First-principles data

r2SCAN's bands fitted to HSE06's (with spin-orbit coupling) gives CuTaWSe4 in Pmn2_1 (temperature: 600, bands: hse06, carriers: holes, doping: 19) a HSE06 band gap of the underlying bands, including spin–orbit coupling of 0.84 eV.
r2SCAN's bands fitted to HSE06's (with spin-orbit coupling) gives SnSb2Te4 in R-3m (temperature: 600, bands: hse06, carriers: holes, doping: 19) a HSE06 band gap of the underlying bands, including spin–orbit coupling of 0.12 eV.
r2SCAN's bands fitted to HSE06's (with spin-orbit coupling) predicts that molybdenum ditelluride in P6_3/mmc has a HSE06 band gap of the underlying bands, including spin–orbit coupling of 0.86 eV.
r2SCAN's bands fitted to HSE06's (with spin-orbit coupling) gives Si41C39 in P-4 (temperature: 900, bands: hse06, carriers: holes, doping: 19) a HSE06 band gap of the underlying bands, including spin–orbit coupling of 1.82 eV.